When the (100) surface plane of Mn2Fe5Al (I4/mmm) (3.9 Å thin film) is calculated with GGA-PBEsol (remark: doubtful), the E_surf is 2.84 J m⁻².

When the (010) surface plane of VMo3 (Immm) (10.9 Å thin film) is calculated with DFT-LDA (remark: doubtful: it includes the strain energy of another functional's geometry), the E_surf is 3.38 J m⁻².

We ran DFT-LDA on the (100) surface plane of TiGeO4 (I-4m2) (7.4 Å thin film) (remark: doubtful: it includes the strain energy of another functional's geometry) and found that its E_surf is 1.02 J m⁻².

When the (110) surface plane of Co4PdAl5 (P4/mmm) (4.0 Å thin film) is calculated with HISS (remark: doubtful: it includes the strain energy of another functional's geometry), the E_surf is 2.44 J m⁻².

We ran HISS on the (010) surface of CuZn3Ga (Cmcm) (23.0 Å film) (remark: doubtful: it includes the strain energy of another functional's geometry) and found that its E_surf is 1.04 J m⁻².

We ran PET-OMAD-S+D3(BJ) (machine-learned potential) on the (110) surface plane of CdAs2 (Pna2_1) (9.9 Å thin film) and found that its E_surf is 0.64 J m⁻².

When the (11-20) surface plane of FeIr2Pd (R3m) (8.1 Å thin film) is calculated with GGA-PBEsol, the E_surf is 2.78 J m⁻².

When the (010) surface plane of ScSbTe (Pnma) (8.1 Å thin film) is calculated with GGA-PBEsol, the E_surf is 0.85 J m⁻².

We ran GGA-PBEsol on the (100) surface plane of Hf7Zr3 (Immm) (9.6 Å thin film) and found that its E_surf is 1.75 J m⁻².

We ran r2SCAN+rVV10 on the (001) surface plane of CaMgGe (Pnma) (16.6 Å thin film) and found that its E_surf is 1.02 J m⁻².

We ran GGA-PBEsol on the (110) surface of NbNi (P4/mmm) (13.4 Å film) and found that its E_surf is 2.48 J m⁻².

When the (010) surface plane of Cd4S3Se (C2/m) (3.9 Å thin film) is calculated with BEEF-vdW (remark: doubtful: it includes the strain energy of another functional's geometry), the E_surf is 0.42 J m⁻².

We ran r2SCAN+SOC on the (101) surface plane of NbW5Mo4 (P4/mmm) (12.4 Å thin film) and found that its E_surf is 3.79 J m⁻².

We ran r²SCAN on the (110) surface of V2Mo (I4/mmm) (8.5 Å film) and found that its E_surf is 2.69 J m⁻².

We ran PET-OMAD-S (machine-learned potential) on the (100) surface of Zr8Au (I4/mmm) (9.6 Å film) and found that its E_surf is 1.83 J m⁻².

When the (010) surface plane of alpha-RuP4 (P2_1/c) (7.0 Å thin film) is calculated with r²SCAN, the E_surf is 1.92 J m⁻².

We ran HSE on the (100) surface plane of HfZrSn2S8 (I-4m2) (4.2 Å thin film) and found that its E_surf is 0.29 J m⁻².

We ran r²SCAN on the (11-20) surface plane of HfTa3C2As2 (P3m1) (6.6 Å thin film) and found that its E_surf is 2.42 J m⁻².

We ran PET-OMAD-S (machine-learned potential) on the (100) surface of Ti4N5 (I4/m) (9.9 Å film) and found that its E_surf is 1.72 J m⁻².

We ran MS1 on the (110) surface of Ru2AgCu3 (Amm2) (4.4 Å film) (remark: doubtful: it includes the strain energy of another functional's geometry) and found that its E_surf is 1.32 J m⁻².

We ran r²SCAN on the (11-20) surface plane of In2Al2N3P (P3m1) (8.5 Å thin film) and found that its E_surf is 0.38 J m⁻².

When the (010) surface of Sr3Pd2Sn3 (C2/m) (7.0 Å film) is calculated with r²SCAN, the E_surf is 1.04 J m⁻².

We ran SCAN+rVV10 on the (100) surface plane of In2GaP2Sb (I-4m2) (6.3 Å thin film) (remark: doubtful: it includes the strain energy of another functional's geometry) and found that its E_surf is 0.72 J m⁻².

We ran GGA-PBEsol on the (010) surface of CuHgSI (Pna21) (12.5 Å film) and found that its E_surf is 0.26 J m⁻².